DFT results

TiBa2O4 (space group P21/c), Rb dopant on a Ba site (6-fold site), 1 in 8 by GGA-PBEsol → total spin moment ms of the cell 1 Bohr magnetons, largest atomic spin magnetic moment 0.376 Bohr magnetons
2H-SnS2, Re dopant on a Sn site, 1 in 9 by r²SCAN → total spin moment ms of the cell 3 Bohr magnetons, largest atomic spin magnetic moment 2.201 Bohr magnetons
4H hexagonal Ag, Mo on a lattice site (site 1 of 2), 1 in 36 by GGA-PBEsol (remark: doubtful) → total spin moment ms of the cell 1.991 Bohr magnetons, largest atomic spin magnetic moment 1.629 Bohr magnetons
TiCa6O8 (space group Fm-3m), N dopant on an O site (5-fold site), 6.25% N by B3LYP → total spin moment ms of the cell 1 Bohr magnetons
NiTa2O6 (space group P42/mnm), Hf substituting for Ni, 1 in 4 by GGA-PBEsol → total spin moment ms of the cell 4 Bohr magnetons, largest atomic spin magnetic moment 1.265 Bohr magnetons
Mg2ScNbO6 (space group R3), Cl substituting for O (site 1 of 2), 1 in 24 by AM05 → total spin moment ms of the cell 0.999 Bohr magnetons, largest atomic spin magnetic moment 0.681 Bohr magnetons
hexagonal Gd2O3 (space group P-3m1), Na dopant on a Gd site, 8.33% Na by r²SCAN → total spin moment ms of the cell 75 Bohr magnetons, largest atomic spin magnetic moment 6.901 Bohr magnetons
NaH2S2O4 (space group C2), P dopant on a S site (3-fold site), 1 in 8 by r²SCAN+D3(BJ) → total spin moment ms of the cell 1 Bohr magnetons, largest atomic spin magnetic moment 0.263 Bohr magnetons
CdBeMg2S4 (space group R3m), In dopant on a Cd site (site 1 of 2), 1 in 6 by LDA (remark: doubtful: the moment doesn't fit the electron count, so bands are partly filled on this k-mesh) → total spin moment ms of the cell 0.777 Bohr magnetons, largest atomic spin magnetic moment 0.145 Bohr magnetons
InSb2O4Br (space group P4/mmm), neutral vacancy on the Br sublattice, 32-atom cell by PBEsol+D3(BJ) (remark: doubtful) → total spin moment ms of the cell 0.018 Bohr magnetons, largest atomic spin magnetic moment 0.001 Bohr magnetons
BiFeO3 (space group R-3), Sb substituting for Bi, 1 in 8 by r²SCAN → total spin moment ms of the cell 0.002 Bohr magnetons, largest atomic spin magnetic moment 4.070 Bohr magnetons
ZrS2 (space group P63mc), Sb substituting for Zr, 1 in 8 by r²SCAN+rVV10 (remark: doubtful: the moment doesn't fit the electron count, so bands are partly filled on this k-mesh) → total spin moment ms of the cell 0.556 Bohr magnetons, largest atomic spin magnetic moment 0.088 Bohr magnetons
AgNCO (space group R-3), Co substituting for Ag, 1 in 6 by vdW-DF-cx → total spin moment ms of the cell 2 Bohr magnetons, largest atomic spin magnetic moment 1.900 Bohr magnetons
cotunnite (PbCl2) (space group Pnma), Tl substituting for Pb, 1 in 8 by GGA-PBEsol → total spin moment ms of the cell 0.999 Bohr magnetons, largest atomic spin magnetic moment 0.247 Bohr magnetons
SnSrK2Br6 (space group R3), neutral K self-interstitial, 30-atom cell by PBEsol+D3(BJ) → total spin moment ms of the cell 1 Bohr magnetons, largest atomic spin magnetic moment 0.614 Bohr magnetons
SiS2 (space group P21/c), In substituting for Si, 12.5% In by MS0 → total spin moment ms of the cell 0.997 Bohr magnetons, largest atomic spin magnetic moment 0.285 Bohr magnetons